Calculated properties

formula	space group	theory	effective mass of electrons along the crystallographic a axis [m0]	electron mass parallel to the b-axis [m0]	electron effective mass along [001] [m0]
ZnBr2·2H2O	Immm	r2SCAN+rVV10	0.36	0.38	0.39